Within HSE06 on r2SCAN geometries, an O atom (bonded to 1 In and 2 Ga at 1.81 to 2.16 Å) in amorphous oxide with a metal composition of In:Ga:Zn = 3:2:1 (defect-free, quenched sample 1) (remark: such values missed their lab check; a learned potential made the glass; the sign means little, as η is near 1) is found to have a nuclear quadrupole coupling constant C_Q of ¹⁷O of 4.12 MHz.
Within r2SCAN+rVV10, a substrate-free (-201) film of beta-Ga$_{2}$O$_{3}$ (C2/m) made up of 6 cationic layers (indexed on a 12.2 × 3.0 × 5.8 Å cell, 2×1 cell, with 2 H2O taken up on each face per 45 Å² cell) (remark: not checked against measurements) is found to have a surface stress f$_{xx}$ (x along the 6.08 Å cell edge, tensile > 0) of 0.16 N/m, a surface stress ⊥ 6.08 Å cell edge (+ tensile, − compressive) of 0.43 N/m and a magnitude of the surface shear stress along the 6.08 Å cell edge of 0.01 N/m.
the reaction Ru(C6H6)(chd)(g) + 31/2 O2(g) → Ru(s) + 12 CO2(g) + 7 H2O(g) (chd: 1,3-cyclohexadiene) was studied in ωB97M-V with measured sublimation enthalpies (remark: this method missed its lab check), where its ΔH(298 K) of reaction equals -68.07 eV.
t-phase Hf$_{0.5}$Zr$_{0.5}$O$_{2}$ (space group P42/nmc) (clamped to the polar phase's (111) plane at 0% biaxial strain, in its own lowest orientation, one quasi-random Hf16Zr16O64 cell) was studied in DFT (PBEsol) (remark: not checked against measurements), where its mean optical dielectric constant equals 5.38.
the gas-phase reaction Sb(OtBu)3 + H2O → Sb(OH)(OtBu)2 + tBuOH was studied in PBE0-D3(BJ) (remark: not checked against measurements), where its ΔH$_{rxn}$ at 298 K equals 0.6 kJ mol⁻¹ and its entropy of reaction at 298 K and 1 bar equals 43 J/(mol K).
Within ωB97M-V//ωB97X-D3(BJ), the gas-phase dissociation c-C5HF7 → C5F7 (SMILES FC1=[C]C(F)(F)C(F)(F)C1(F)F) + H (parent molecule: 1,3,3,4,4,5,5-heptafluorocyclopentene) (remark: not checked against measurements) is found to have a BDE(0 K) of 5.13 eV.
the reaction Mo(CH3C(CH2)(CH3)N)* → Mo* + CH3C(CH2)(CH3)N* on Si-terminated Mo3Si(110) was studied in r2SCAN+rVV10//rev-vdW-DF2 (remark: this method puts whole depositions too far uphill), where its energy of reaction with all species adsorbed separately equals 0.30 eV.
A C atom (in C5H10O2; bonded to 4 C) of reacted tBuCOOH (turned into C6H13O2 (with CH3 from the slab, on Si)) on α-cristobalite SiO2(101) with 2.4 OSiMe3 and 2.4 OH per nm² (coverage 0.61 per nm²) was studied in r2SCAN ΔSCF on r2SCAN+rVV10 geometries (remark: its lab check passed, but had no case like this; one of several forms of this termination; other products may be lower), where its C 1s BE (vs. E$_{vac}$ of the adsorbate-free surface, one-point calibration to experiment) equals 290.20 eV.
the gas-phase abstraction Ir(MeCp)(cod) + H → Ir(cyclo[C(CH2)CHCHCHCH])(cod) + H2 (cod: 1,5-cyclooctadiene) was studied in ωB97X-D3(BJ), where its molar activation entropy from infinitely separated reactants along the doublet reaction path at 1 bar and 298 K equals -98.3 J/(mol K) and its zero-point energy correction to the activation enthalpy from separated reactants (doublet pathway) equals -6.6 kJ mol⁻¹.
Within PBE0-D3(BJ)//ωB97X-D3(BJ), Cl atom loss from gaseous BCl$_{2}$(NSi$_{2}$H$_{6}$) to form BCl(NSi$_{2}$H$_{6}$) (remark: not checked against measurements) is found to have a BDE(0 K) of 5.05 eV.
The reaction BCl3(g) + H* → BCl2* + HCl(g) (exchange with a surface group; the two bonds swap partners) at a surface Ge atom next to Ge on Si(001)-2x1:H (2.36 nm² cell) was studied in ωB97M-V//r2SCAN+rVV10 with a CCSD(T) cluster correction (remark: not checked against measurements), where its energy barrier measured from the adsorbed state equals 1.61 eV, its TS energy vs. separated reactants equals 1.30 eV, its reverse activation energy from the adsorbed products equals 1.04 eV and its overall kinetic barrier for reaction and desorption (largest cumulative climb between any state and a later one) equals 1.61 eV.
the reaction MoOBr* → MoO* + Br* on Mo(110) was studied in rev-vdW-DF2 (remark: this method missed its lab check), where its activation barrier relative to the adsorbed reactant equals 0.31 eV.